## Rb2K2Zn2SnSi in Amm2
HLE16 results
average electron effective mass: 1.06 m_0

## intermetallic Co4Fe3Ni in P-4m2, at 3 GPa
GGA-PBEsol results
volume per atom: 10.6 Å3/atom

## In2SnGeTe4 in P-1, P2/m order
MACE-MPA-0 (machine-learned potential) results
volume per atom: 30.5 Å3/atom

## KNbS2 (potassium niobium sulfide) in P-6m2
MS2 results
enthalpy of formation: -1.31 eV atom⁻¹

## intermetallic CaYAg2Sn2 in P-3m1
r2SCAN meta-GGA results
DOS within ~0.2 eV of EF: 0.422 states/eV per atom

## FeMn2Si2 (iron manganese silicide) in Immm
r2SCAN meta-GGA results
net spin moment: 1.55 μB/atom

## Pt2TaS6 (platinum tantalum sulfide) in C2/m, on the lattice of Zr2TaS6
DFT-LDA results
DOS within ~0.2 eV of EF: 0.554 states/eV per atom

## NdAs2O4Cl in P4/mmm
PBEsol+SOC results
remark: doubtful: the average over energy may be far from the value at the Fermi level itself, and can even change the other way
DOS within ~0.2 eV of EF: 0.704 states/eV per atom

## YMn3Al3GaO12 in R-3, spins parallel
AM05 results
maximum atom-resolved spin moment: 3.152 μB

## intermetallic Hf8CoPd3 in P4/mmm
v2-sregTM results
calculated Eg: 0.00 eV

## delafossite PdCoO2 in R-3m, +1% uniaxial strain along [0001]
HSE06 hybrid DFT results
volume per atom: 10.2 Å3/atom

## Ba2LaTaO6 (barium lanthanum tantalum oxide) in C2/m, +0.5% uniaxial strain along [100]
GGA-PBEsol results
volume per atom: 15.9 Å3/atom

## In3GaPAs3 in Cm, +1% biaxial strain in the (001) plane
SevenNet-0 (machine-learned potential) results
volume per atom: 27.5 Å3/atom

## KSbF6 (potassium hexafluoroantimonate) in Fm-3m
GGA-PBEsol results
volumetric mass density: 2.464 g cm⁻³
average distance from each atom to its closest neighbor: 1.995 Å
cell parameter a: 9.049 Å
avg. NN distance at the K site (6 neighbors): 2.618 Å
experiment: KSbF6 (cubic, Ia-3): density 3.457 g/cm³

## BaMg2LaCo in P4/mmm
GGA-PBEsol results
B0: 38 GPa

## Al2SbBi in P-4m2
GGA-PBEsol results
volume per atom: 30.6 Å3/atom

## CaPb2O5 (calcium lead oxide) in P-1
DFT-LDA results
calculated minimum direct band gap: 0.620 eV

## CdAuF5 in P-1
SevenNet-0 (machine-learned potential) results
B0: 21 GPa

## bcc antimony
PBEsol+SOC results
DOS within ~0.2 eV of EF: 0.606 states/eV per atom
⟨vF⟩: 14.22 10⁵ m/s

## Pd2Pt7AuAg in Cm
MACE-MPA-0 (machine-learned potential) results
volume per atom: 15.9 Å3/atom

## tetragonal CaTiO3 in I4/mcm
G0W0+BSE results
ground-state direct-exciton binding energy: 0.490 eV
real part of the complex refractive index at 589 nm with excitonic effects: 2.353
experiment: CaTiO3 (orthorhombic, Pnma): refractive index 2.33 (at 589 nm)

## Rb2PdH6 in Fm-3m, +1% biaxial strain in the (001) plane, other dimensions held
GGA-PBEsol results
calculated minimum direct band gap: 3.428 eV

## CsCuAs (cesium copper arsenide) in C2/m, -0.5% biaxial strain in the (100) plane
GGA-PBEsol results
calculated Eg: 0.00 eV

## Ti2TaMoGeSi in Pm, +3.6% shear strain between [001] and [010]
SCAN results
DOS within ~0.4 eV of EF: 0.649 states/eV per atom

## CaAt2 (calcium astatide) in P-3m1, +1% biaxial strain in the (0001) plane
r2SCAN+D3(BJ) results
volume per atom: 44.1 Å3/atom

## TiAg2Al in Fm-3m
PET-OMat-S (machine-learned potential) results
B0: 116 GPa

## U3Si2B2 in I4/mmm
MACE-MPA-0 (machine-learned potential) results
remark: without LO-TO splitting
ω_max(Γ): 670 cm^-1

## carbon dioxide-III in Cmce, at 4 GPa
HSE06+D3 results
cell parameter a: 5.045 Å
b-axis length: 4.546 Å
c-axis lattice parameter: 6.194 Å
volumetric mass density: 2.057 g cm⁻³
average distance from each atom to its closest neighbor: 1.160 Å
shortest center-to-vertex distance in the O coordination polyhedron: 1.160 Å
experiment: CO2 (cubic, Pa-3) at ambient pressure: density 1.56 g/cm³ (194 K)

## Ba2SrUO6 in R-3
HSE06 hybrid DFT results
calculated Eg: 4.21 eV

## Cs3KAg2As2 (cesium potassium silver arsenide) in Pm, on the lattice of Cs3KAg2P2
TPSS results
mh* (harmonic average over directions): 1.784 m_0

## intermetallic MnPt9Au2 in P4/mmm, +0.75% biaxial strain in the (100) plane
MACE-MPA-0 (machine-learned potential) results
volume per atom: 15.9 Å3/atom

## Al8SiCN4S2 in Amm2, -4.5% uniaxial strain along [100], other dimensions held
r2SCAN meta-GGA results
average distance from each atom to its closest neighbor: 1.981 Å
shortest center-to-vertex distance in the Si coordination polyhedron: 2.254 Å
maximum distance from Si to its first-shell neighbors: 2.258 Å